Computed values

transition-state theory on optB88-vdW//r²SCAN+rVV10 (no better than guessing on published processes) predicts that the initial uptake of RuO4 with no inhibitor on Cu2O(100) with 5.6 bridging OH per nm² (a model of copper's native oxide) versus amorphous SiO2 with 4.1 OH per nm² (precursor at 10 Pa) (remark: r2SCAN+rVV10 missed its lab check on sticking probabilities; first steps on ideal surfaces, not a film's selectivity; one patch of a glass that a learned potential made; the limits are for a further step that takes 1 s or no time; the slab has a lower form; this approach missed its lab check on selectivity; uptake on oxidised Cu may be too high) has a lower limit of log10 of the uptake rate on oxidised Cu over that on SiO2 (150 °C) of 10.1, a lower limit of log10 of the uptake rate on oxidised Cu over that on SiO2 (250 °C) of 3.5, a lower limit of log10 of the uptake rate on oxidised Cu over that on SiO2 (350 °C) of 0.8, a upper limit of log10 of the uptake rate on oxidised Cu over that on SiO2 (150 °C) of 22.2, a upper limit of log10 of the uptake rate on oxidised Cu over that on SiO2 (250 °C) of 21.1 and a upper limit of log10 of the uptake rate on oxidised Cu over that on SiO2 (350 °C) of 20.3.